Calculated properties

PBE0-D3(BJ)//ωB97X-D3(BJ) run on gas-phase insertion TiCpCl3 + SiCl2 → Ti(SiCl3)CpCl2 (remark: the same calculation in ωB97M-V missed its lab check on transition metals' reaction enthalpies) finished: ΔrH(298 K) = -130.8 kJ mol⁻¹
r2SCAN-D4//PBE0-D3(BJ) run on gas-phase reaction AlH2I → AlI + H2 (remark: not checked against measurements) finished: ΔrH(298 K) = 79.2 kJ mol⁻¹
CCSD(T)//ωB97X-D3(BJ) run on gas-phase silylation SiH2Cl2 + SiH2Cl2 → SiHCl2SiHCl2 + H2 (remark: not checked against measurements) finished: ΔrH(298 K) = 20.3 kJ mol⁻¹
PBE0-D3(BJ) run on gas-phase reaction BiH2(vinyl) → BiH + C2H4 (remark: not checked against measurements; spin-orbit coupling is treated only roughly) finished: ΔH_rxn at 298 K = -17.6 kJ mol⁻¹, entropy change of the reaction at 298 K and 1 bar = 118 J/(mol K)
PBE0-D3(BJ) run on gas-phase reaction Zr(NiPr2)(OMe)3 → Zr(NHiPr)(OMe)3 + propene (remark: not checked against measurements) finished: ΔH_rxn at 298 K = 78.6 kJ mol⁻¹, entropy change of the reaction at 298 K and 1 bar = 185 J/(mol K)
RPBE//PBE0-D3(BJ) run on gas-phase reaction CH3CH(CH3)CH2CH(CH3)CH3 → CH3CH(CH3)CH2CHCH3 + CH3 (remark: not checked against measurements) finished: ΔrH(298 K) = 309.8 kJ mol⁻¹
r2SCAN-D4//ωB97X-D3(BJ) run on reaction MoCl5(g) + SiH2Cl2(g) → Mo(SiHCl2)Cl4(g) + HCl(g) (remark: not checked against measurements) finished: ΔrH(298 K) = 49.7 kJ mol⁻¹
CCSD(T)//PBE0-D3(BJ) run on gas-phase reaction Ga(NMe2)3 + NH3 → Ga(NH2)(NMe2)2 + HNMe2 (remark: not checked against measurements) finished: ΔH_rxn at 298 K = 0.9 kJ mol⁻¹